First-principles data

Calculations on an indium atom occupying a lead lattice site in α-PbO₂ in No. 60 (1 of 8 replaced) with r2SCAN meta-GGA yield a net spin moment of the cell of 1.041 μB and a largest spin moment on one atom of 0.473 μB.
With DFT-LDA, we obtain for a rhenium atom occupying a hafnium lattice site in tetragonal SrHfO₃ in No. 140 (1 of 8 replaced) a net spin moment of the cell of 3 μB and a largest spin moment on one atom of 1.954 μB.
Calculations on a bismuth atom occupying a tellurium lattice site (site 1 of 2) in CsLaTe₂ in No. 160 (1 of 14 replaced) with BLYP yield a net spin moment of the cell of 1 μB and a largest spin moment on one atom of 0.396 μB.
With TASK, we obtain for an iron atom occupying a technetium lattice site in LiCa₂TcH₆ in No. 225 (1 of 4 replaced) a net spin moment of the cell of 1.002 μB and a largest spin moment on one atom of 0.966 μB.
With HSE06 hybrid DFT, we obtain for Ir substituting for Rh in YbRh2 in Fd-3m (1 in 16) (remark: doubtful) a net spin moment of the cell of 1.761 μB.
Calculations on a silicon atom occupying an arsenic lattice site in Ga₆N₂P₃As in No. 156 (1 of 4 replaced) with DFT (PBEsol) (remark: doubtful: the moment doesn't fit the electron count, so bands are partly filled on this k-mesh) yield a net spin moment of the cell of 0.556 μB and a largest spin moment on one atom of 0.091 μB.
Calculations on Cd substituting for Ta in M-type LuTaO4 in C2/c (12.5% Cd) with WC yield a net spin moment of the cell of 3 μB and a largest spin moment on one atom of 0.657 μB.
Calculations on substitutional tungsten (site 1 of 2) in ST12 Ge (1 of 48 replaced) with r2SCAN meta-GGA yield a net spin moment of the cell of 2 μB and a largest spin moment on one atom of 1.308 μB.
Calculations on Hf substituting for Y in Y2CoS2Te2O14 in P-1 (1 in 4) with r2SCAN meta-GGA yield a net spin moment of the cell of 5 μB and a largest spin moment on one atom of 2.629 μB.
With DFT (PBEsol), we obtain for Cd substituting for Li (site 1 of 3) in Li5ReO6 in C2/m (1 in 20) a net spin moment of the cell of 1 μB and a largest spin moment on one atom of 0.200 μB.
Calculations on a cobalt atom occupying a magnesium lattice site (site 2 of 2) in Mg₂SiO₄ in No. 164 (1 of 12 replaced) with TM yield a net spin moment of the cell of 1 μB and a largest spin moment on one atom of 0.883 μB.
Calculations on a neutral calcium-on-manganese antisite in Ca₂MnWN₄ in No. 31 (supercell of 32 atoms) with DFT (PBEsol) yield a net spin moment of the cell of 5 μB and a largest spin moment on one atom of 3.596 μB.
Calculations on C substituting for N (next to 4 In and 2 Sc) in YSc4In3N8 in P2/m (1 in 16) with r2SCAN+D3(BJ)-ATM (remark: doubtful: the moment doesn't fit the electron count, so bands are partly filled on this k-mesh) yield a net spin moment of the cell of 0.842 μB and a largest spin moment on one atom of 0.335 μB.
With r2SCAN meta-GGA, we obtain for Ni substituting for Pt in TiCoPtAl in R3m (1 in 8) a net spin moment of the cell of 0.000 μB and a largest spin moment on one atom of 1.694 μB.
Calculations on a phosphorus atom occupying a selenium lattice site in Al₂TeSe₄ in No. 87 (1 of 16 replaced) with LMBJ yield a net spin moment of the cell of 1 μB and a largest spin moment on one atom of 0.364 μB.
With r2SCAN meta-GGA, we obtain for an iron atom occupying a nickel lattice site in MgNiO₂ in No. 47 (1 of 8 replaced) a net spin moment of the cell of 2 μB and a largest spin moment on one atom of 3.411 μB.